Computed values

Task: estimate the DFT-r2SCAN result for Zr5CuPb3 (P63/mcm).
Answer: density 9.63 g/cm3, energy above the lowest-energy combination of other phases -44 meV per atom, cohesion energy 4.92 eV/atom and DOS at EF 0.68 per eV per atom

Q: What does DFT-r2SCAN give for ThCu4Ag (F-43m)?
A: The density is 10.47 g/cm3, the energy above the lowest-energy combination of other phases is -20 meV per atom, the cohesion energy is 4.23 eV/atom and the DOS at EF is 0.51 per eV per atom.

Task: estimate the DFT-r2SCAN result for BaSiN2 (Cmce).
Answer: density 5.27 g/cm3, energy above the lowest-energy combination of other phases -133 meV per atom and cohesion energy 5.44 eV/atom

Measurements on CsTbCdTe3 (Cmcm) find a density of 5.883 g/cm³ (orthorhombic, X-ray density).
Q: What does r²SCAN+rVV10 give for CsTbCdTe3 (Cmcm)?
A: The density is 5.89 g/cm3 and the energy above the lowest-energy combination of other phases is -22 meV per atom.

Task: estimate the DFT-r2SCAN result for Cu3In3O8 (C2/m).
Answer: density 6.56 g/cm3, energy above the lowest-energy combination of other phases 118 meV per atom, cohesion energy 4.18 eV/atom and DOS at EF 0.10 per eV per atom

Q: What does r²SCAN+rVV10 give for Sb4Te2Se (R-3m)?
A: The density is 6.28 g/cm3, the energy above the lowest-energy combination of other phases is 4 meV per atom, the cohesion energy is 2.83 eV/atom and the DOS at EF is 0.04 per eV per atom.

Q: What does DFT-r2SCAN give for Ca6MnN5 (P63/mcm)?
A: The density is 2.98 g/cm3, the energy above the lowest-energy combination of other phases is -19 meV per atom and the cohesion energy is 4.33 eV/atom.

Task: estimate the DFT-r2SCAN result for DyRh2Ge2 (I4/mmm).
Answer: density 9.85 g/cm3, energy above the lowest-energy combination of other phases -30 meV per atom and DOS at EF 0.48 per eV per atom

In experiments on PdP2 (C2/c), the density is 5.631 g/cm³ (monoclinic, single crystal, X-ray density, single-crystal X-ray diffraction).
Q: What does DFT-r2SCAN give for PdP2 (C2/c)?
A: The density is 5.52 g/cm3, the energy above the lowest-energy combination of other phases is -166 meV per atom and the cohesion energy is 4.12 eV/atom.

Task: estimate the r²SCAN+rVV10 result for TiTaC2 (R-3m).
Answer: density 9.91 g/cm3, energy above the lowest-energy combination of other phases 9 meV per atom, cohesion energy 8.10 eV/atom and DOS at EF 0.28 per eV per atom

Q: What does DFT-r2SCAN give for HfAu2Zn (Fm-3m)?
A: The density is 15.16 g/cm3, the energy above the lowest-energy combination of other phases is 10 meV per atom, the cohesion energy is 4.13 eV/atom and the DOS at EF is 0.38 per eV per atom.

Q: What does r²SCAN+rVV10 give for La5Sb4Te (Immm)?
A: The density is 6.28 g/cm3, the energy above the lowest-energy combination of other phases is 3 meV per atom, the cohesion energy is 5.10 eV/atom and the DOS at EF is 0.27 per eV per atom.

Q: What does r²SCAN+rVV10 give for NaPb3Cl7 (Cmcm)?
A: The density is 4.68 g/cm3, the energy above the lowest-energy combination of other phases is 69 meV per atom and the cohesion energy is 3.30 eV/atom.

Q: What does DFT-r2SCAN give for Na2Cu4In3 (C2/m)?
A: The density is 6.67 g/cm3, the energy above the lowest-energy combination of other phases is 223 meV per atom, the cohesion energy is 2.69 eV/atom and the DOS at EF is 0.28 per eV per atom.

Task: estimate the DFT-r2SCAN result for CaPtAl3 (I4mm).
Answer: density 5.35 g/cm3, energy above the lowest-energy combination of other phases 85 meV per atom, cohesion energy 4.45 eV/atom and DOS at EF 0.39 per eV per atom

Q: What does DFT-r2SCAN give for AgCuGa2O4 (P-6m2)?
A: The density is 6.78 g/cm3, the energy above the lowest-energy combination of other phases is 29 meV per atom and the cohesion energy is 4.41 eV/atom.